Simulation summary

With PET-MAD-S 1.6 (machine-learned potential), we obtain for SrCaCd4Bi4 (space group P2/m) (-3% biaxial strain in the (001) plane) an energy relative to the unstrained cell of 12.64 meV/atom and a mean in-plane stress, positive in tension of -2.156 GPa.

Calculations on hexagonal LaH2F (space group P6/mmm) (uniaxial strain ε = -3% along [11-20]) with r²SCAN yield an energy relative to the unstrained cell of 5.176 meV/atom and a uniaxial stress, positive in tension of -3.175 GPa.

Calculations on trigonal WSSe (space group P3m1) (ε_biax = +2.4% in the (0001) plane) with SevenNet-0+D3(BJ) (machine-learned potential) yield an energy relative to the unstrained cell of 16.32 meV/atom and a mean in-plane stress, positive in tension of 5.608 GPa.

With PET-OMat-S+D3(BJ) (machine-learned potential), we obtain for trigonal Zn2SeTe (space group P3m1) (ε_biax = +2% in the (0001) plane) an energy relative to the unstrained cell of 7.061 meV/atom and a mean in-plane stress, positive in tension of 2.135 GPa.

With PBE, we obtain for HfZrO4 (space group Pc) (-2.4% biaxial strain in the (001) plane, other dimensions held) an energy relative to the unstrained cell of 21.94 meV/atom and a mean in-plane stress, positive in tension of -12.41 GPa.

Calculations on nevskite (BiSe) (space group P-3m1) (-3% biaxial strain in the (0001) plane) with PBE+D3(BJ) (remark: doubtful) yield an energy relative to the unstrained cell of 12.62 meV/atom.

With rigid-ion Morse (force field), we obtain for Zr2TiSiO8 (space group I-4m2) (+2% biaxial strain in the (001) plane) an energy relative to the unstrained cell of 13.94 meV/atom and a mean in-plane stress, positive in tension of 9.238 GPa.

Calculations on beta-moly disilicide (biaxially strained by +3.6% in the (0001) plane, cell otherwise fixed) with PET-OMAD-S (machine-learned potential) yield an energy relative to the unstrained cell of 44.33 meV/atom and a mean in-plane stress, positive in tension of 13.60 GPa.

Calculations on Pb5STe4 (space group I4/mmm) (+2% biaxial strain in the (001) plane, other dimensions held) with GFN1-xTB (tight binding) yield an energy relative to the unstrained cell of 17.94 meV/atom and a mean in-plane stress, positive in tension of 4.853 GPa.

Calculations on monoclinic BaNi2GeAs (space group C2/m) (uniaxial strain ε = +1% along [010]) with SevenNet-0 (machine-learned potential) yield an energy relative to the unstrained cell of 0.437 meV/atom and a uniaxial stress, positive in tension of 0.701 GPa.

Calculations on Pb3Cd3S2Se4 (space group P4mm) (+1.6% biaxial strain in the (110) plane, other dimensions held) with PET-OMat-S (machine-learned potential) yield an energy relative to the unstrained cell of 4.472 meV/atom and a mean in-plane stress, positive in tension of 1.609 GPa.

With SevenNet-0 (machine-learned potential), we obtain for orthorhombic CoAuSn8 (space group C222) (uniaxial strain ε = -1% along [100]) an energy relative to the unstrained cell of 0.234 meV/atom and a uniaxial stress, positive in tension of -0.307 GPa.

With PBE, we obtain for Hf3Sn3N8 (space group R-3m) (+2% biaxial strain in the (11-20) plane, other dimensions held) an energy relative to the unstrained cell of 13.51 meV/atom and a mean in-plane stress, positive in tension of 7.600 GPa.

With PBE, we obtain for monoclinic HfZrNb2O8 (space group P2/m) (uniaxial strain ε = +3% along [010]) an energy relative to the unstrained cell of 4.927 meV/atom and a uniaxial stress, positive in tension of 5.598 GPa.

With LDA, we obtain for hexagonal Ge2Bi2Te5 (space group P-3m1) (-1.5% biaxial strain in the (0001) plane, other dimensions held) an energy relative to the unstrained cell of 4.977 meV/atom and a mean in-plane stress, positive in tension of -1.842 GPa.

Calculations on orthorhombic Mn2FePd3 (space group Cmmm) ([100]–[001] shear strain: +3.6%) with SevenNet-0 (machine-learned potential) (remark: doubtful: it relaxed to a cell whose proportions differ from the given one's by over 8%) yield an energy relative to the unstrained cell of 5.537 meV/atom and a shear stress of 3.794 GPa.

Calculations on willemite-II Si3N4 (space group I-43d) (-2% biaxial strain in the (001) plane) with GFN1-xTB (tight binding) yield an energy relative to the unstrained cell of 7.839 meV/atom and a mean in-plane stress, positive in tension of -6.029 GPa.

With PET-OMat-S+D3(BJ) (machine-learned potential), we obtain for rhombohedral cadmium dichloride (space group R-3m) (uniaxial strain ε = +1.5% along [1-100]) an energy relative to the unstrained cell of 0.726 meV/atom and a uniaxial stress, positive in tension of 0.619 GPa.

With MEAM (force field), we obtain for tetragonal elemental iron (space group I4/mmm) (uniaxial strain ε = +0.8% along [100]) (remark: doubtful) an energy relative to the unstrained cell of 0.236 meV/atom and a uniaxial stress, positive in tension of 0.748 GPa.

Calculations on orthorhombic K3RbSeTe4 (space group Imm2) (biaxially strained by -1.5% in the (001) plane, cell otherwise fixed) with PBE yield an energy relative to the unstrained cell of 2.471 meV/atom and a mean in-plane stress, positive in tension of -0.475 GPa.

Calculations on trigonal Al2NP (space group P3m1) (ε_biax = +1% in the (0001) plane) with SevenNet-l3i5 (machine-learned potential) yield an energy relative to the unstrained cell of 1.769 meV/atom and a mean in-plane stress, positive in tension of 1.896 GPa.

Calculations on WMo (space group Cmmm) (-1.5% biaxial strain in the (001) plane) with revTPSS (remark: doubtful) yield an energy relative to the unstrained cell of 12.07 meV/atom.

With GFN1-xTB (tight binding), we obtain for orthorhombic dibismuth triselenide (space group Pnma) (ε_biax = -1.5% in the (010) plane) an energy relative to the unstrained cell of 3.421 meV/atom and a mean in-plane stress, positive in tension of -1.493 GPa.

With PET-OMAD-S (machine-learned potential), we obtain for C14 TiMn2 (uniaxial strain ε = -3% along [1-100]) an energy relative to the unstrained cell of 5.205 meV/atom and a uniaxial stress, positive in tension of -4.674 GPa.

With PET-OMat-S (machine-learned potential), we obtain for K5CuSe3 (space group P-62m) (-1.5% biaxial strain in the (0001) plane) an energy relative to the unstrained cell of 2.581 meV/atom and a mean in-plane stress, positive in tension of -0.790 GPa.

With GFN1-xTB (tight binding), we obtain for orthorhombic Al3PAs2 (space group Cmc21) (uniaxial strain ε = +3% along [010]) an energy relative to the unstrained cell of 5.249 meV/atom and a uniaxial stress, positive in tension of 2.625 GPa.

With SevenNet-l3i5 (machine-learned potential), we obtain for orthorhombic BaAg2SnS4 (space group I222) (biaxially strained by +1% in the (001) plane, cell otherwise fixed) an energy relative to the unstrained cell of 1.228 meV/atom and a mean in-plane stress, positive in tension of 0.735 GPa.

With PET-OMat-S (machine-learned potential), we obtain for a sheet of CrOCl (+2.4% biaxial strain in its plane) an energy relative to the unstrained cell of 12.25 meV/atom and a mean in-plane stress, positive in tension of 3.638 N/m.

Calculations on orthorhombic PtNiSi2 (space group Pmc21) (uniaxial strain ε = -2% along [010]) with r2SCAN+rVV10 (remark: doubtful: it includes the strain energy of another functional's geometry) yield an energy relative to the unstrained cell of 0.315 meV/atom.

With vdW-DF-C09, we obtain for Ba2SnTiO6 (space group Fm-3m) (+2% biaxial strain in the (001) plane) an energy relative to the unstrained cell of 10.72 meV/atom and a mean in-plane stress, positive in tension of 6.127 GPa.

With MACE-MPA-0 (machine-learned potential), we obtain for monoclinic TaNbO5 (space group Pm) (uniaxial strain ε = +1.5% along [001]) (remark: doubtful) an energy relative to the unstrained cell of 1.211 meV/atom and a uniaxial stress, positive in tension of 1.705 GPa.

Calculations on hexagonal HfCd2 (space group P63/mmc) (ε_biax = +1% in the (0001) plane) with PET-MAD-S 1.6 (machine-learned potential) yield an energy relative to the unstrained cell of 2.582 meV/atom and a mean in-plane stress, positive in tension of 1.984 GPa.